Simulation summary

K2ZrI2Cl4 (I4/mmm) was studied in r²SCAN+rVV10 shifted to the HSE06 gap, where its refractive index in the long-wavelength limit equals 1.90, its electronic dielectric constant equals 3.60, its refractive index n (λ = 589 nm) equals 1.97, its birefringence Δn at long wavelengths equals 0.084, its Δn at 589 nm equals 0.110 and its Abbe number equals 16.
Within r²SCAN+rVV10 shifted to the HSE06 gap, Rb2SnBr2Cl4 (I4/mmm) is found to have a refractive index in the long-wavelength limit of 1.79, an electronic dielectric constant of 3.19, a refractive index n (λ = 589 nm) of 1.83, a birefringence Δn at long wavelengths of 0.046, a Δn at 589 nm of 0.057 and an Abbe number of 27.
Within r²SCAN+U shifted to the HSE06 gap, NaMn2VF8 (Cmmm) is found to have a refractive index in the long-wavelength limit of 1.50, an electronic dielectric constant of 2.25, a refractive index n (λ = 589 nm) of 1.52, a birefringence Δn at long wavelengths of 0.074, a Δn at 589 nm of 0.092 and an Abbe number of 35.
Within r²SCAN+rVV10 shifted to the HSE06 gap, C8H7CuIN3 (P-1) is found to have a refractive index in the long-wavelength limit of 1.97, an electronic dielectric constant of 3.90, a refractive index n (λ = 589 nm) of 2.09, a birefringence Δn at long wavelengths of 0.392, a Δn at 589 nm of 0.483 and a direct absorption onset at α = 1 μm⁻¹ of 2.67 eV.
Within r²SCAN+rVV10 shifted to the HSE06 gap, C19H13N5O2 (Cc) is found to have a refractive index in the long-wavelength limit of 1.78, an electronic dielectric constant of 3.16, a refractive index n (λ = 589 nm) of 1.83, a birefringence Δn at long wavelengths of 0.218, a Δn at 589 nm of 0.242 and an Abbe number of 22.
Within r²SCAN shifted to the HSE06 gap, potassium hexafluorotantalate(V) (P42/mcm) is found to have a refractive index in the long-wavelength limit of 1.45, an electronic dielectric constant of 2.10, a refractive index n (λ = 589 nm) of 1.46, a birefringence Δn at long wavelengths of 0.003, a Δn at 589 nm of 0.003 and an Abbe number of 72.
LaBiO2Cl2 (P4mm) was studied in r²SCAN shifted to the HSE06 gap, where its refractive index in the long-wavelength limit equals 2.17, its electronic dielectric constant equals 4.69, its refractive index n (λ = 589 nm) equals 2.23, its birefringence Δn at long wavelengths equals 0.081, its Δn at 589 nm equals 0.087 and its Abbe number equals 25.
Experiment gives GeSe (Pnma) a refractive index of 4.25 (at 589 nm). Within r²SCAN+rVV10 shifted to the HSE06 gap, gamma-GeSe (P63mc) is found to have a refractive index in the long-wavelength limit of 4.12, an electronic dielectric constant of 17.0, a refractive index n (λ = 589 nm) of 4.26, a birefringence Δn at long wavelengths of 0.777, a Δn at 589 nm of 0.151 and a direct absorption onset at α = 1 μm⁻¹ of 0.83 eV.
aluminium sulphide (Cc) was studied in r²SCAN shifted to the HSE06 gap, where its refractive index in the long-wavelength limit equals 2.15, its electronic dielectric constant equals 4.62, its refractive index n (λ = 589 nm) equals 2.22, its birefringence Δn at long wavelengths equals 0.003, its Δn at 589 nm equals 0.006 and its Abbe number equals 23.
C18H10FeN6Ni (Pnnm) was studied in r²SCAN+rVV10 shifted to the HSE06 gap, where its refractive index in the long-wavelength limit equals 1.91, its electronic dielectric constant equals 3.65, its refractive index n (λ = 589 nm) equals 1.99, its birefringence Δn at long wavelengths equals 0.283, its Δn at 589 nm equals 0.313 and its Abbe number equals 14.
Within r²SCAN+rVV10 shifted to the HSE06 gap, LiCl3 (P21/m) is found to have a refractive index in the long-wavelength limit of 1.76, an electronic dielectric constant of 3.11, a refractive index n (λ = 589 nm) of 1.81, a birefringence Δn at long wavelengths of 0.424, a Δn at 589 nm of 0.481 and an Abbe number of 22.
Within r²SCAN+U shifted to the HSE06 gap, BaCr(BO3)2 (P-1) is found to have a refractive index in the long-wavelength limit of 2.14, an electronic dielectric constant of 4.60, a refractive index n (λ = 589 nm) of 2.33, a birefringence Δn at long wavelengths of 0.633, a Δn at 589 nm of 0.785 and a direct absorption onset at α = 1 μm⁻¹ of 1.90 eV.
KNa3Cl4 (Cmmm) was studied in r²SCAN+rVV10 shifted to the HSE06 gap, where its refractive index in the long-wavelength limit equals 1.58, its electronic dielectric constant equals 2.50, its refractive index n (λ = 589 nm) equals 1.60, its birefringence Δn at long wavelengths equals 0.002, its Δn at 589 nm equals 0.002 and its Abbe number equals 49.
Within r²SCAN+rVV10 shifted to the HSE06 gap, Rb5AuO2S (P4/mmm) is found to have a refractive index in the long-wavelength limit of 1.76, an electronic dielectric constant of 3.10, a refractive index n (λ = 589 nm) of 1.82, a birefringence Δn at long wavelengths of 0.095, a Δn at 589 nm of 0.124 and a direct absorption onset at α = 1 μm⁻¹ of 3.04 eV.
Within r²SCAN shifted to the HSE06 gap, PtIn8O8 (Fm-3m) is found to have a refractive index in the long-wavelength limit of 2.53, an electronic dielectric constant of 6.41, a refractive index n (λ = 589 nm) of 2.86, a direct absorption onset at α = 1 μm⁻¹ of 1.78 eV, a calculated E_onset − Eg of 0.02 eV and a direct absorption onset at α = 10 μm⁻¹ of 2.81 eV.
Within r²SCAN shifted to the HSE06 gap, CaAgScS3 (Cmcm) is found to have a refractive index in the long-wavelength limit of 2.59, an electronic dielectric constant of 6.73, a refractive index n (λ = 589 nm) of 2.83, a birefringence Δn at long wavelengths of 0.064, a Δn at 589 nm of 0.103 and a direct absorption onset at α = 1 μm⁻¹ of 2.45 eV.